DFT results

PET-MAD-S 1.6 (machine-learned potential) predicts that Cd2Ge2P3As [C2] has a volume of 23.1 Å³/atom.
HSE gives Ba2Ru3O10 [#2] a density of states within about 0.4 eV of the Fermi level of 0.321 states/eV per atom.
GGA-PBEsol predicts that Sn substituting for Zr in Ruddlesden-Popper Ba2ZrO4 [I4/mmm] (1 in 5) has a substitution energy of 5.01 eV.
HSE gives a neutral N vacancy (site 1 of 5) in ordered In0.2Ga0.6Al0.2N [#44] (vs. pure elements, 50 atoms/cell) (remark: doubtful: it includes the strain energy of another functional's geometry) a formation energy of 4.75 eV.
SevenNet-l3i5 (machine-learned potential) predicts that the (10-10) surface of Pd7Ag2 [P-31m] (8.3 Å film) has a surface energy of 1.30 J/m2.
HSE predicts that a (100) slab of RbLiSe [#129] (16.0-Å-thick slab) has an electron affinity of 1.57 eV.
SevenNet-l3i5 (machine-learned potential) gives MgCo2B2 [#139] a volume of 10.5 Å³/atom.
GGA-PBEsol gives Fe2Co4CGe2 [#139] a volume of 10.2 Å³/atom.